Computed values

With PBEsol, we obtain for a lone Au atom adsorbed on Cu(110) with both in-plane lattice constants expanded by 3% (remark: the same calculation in r2SCAN+rVV10 missed its lab check on metal adatoms) an atomic adsorption energy with respect to the isolated atom (negative means binding) of -3.986 eV.
With optB86b-vdW, we obtain for a bilayer of GaSe-type GaInS2 (S-Ga-In-S from the bottom) on PtSe2 in AbC AbbA stacking (sites lettered from the bottom, anions in capitals, strained to a common lattice) (remark: not checked against measurements) a valence band maximum with respect to the top-surface vacuum level of -5.930 eV and a conduction band minimum relative to the top vacuum level of -4.699 eV.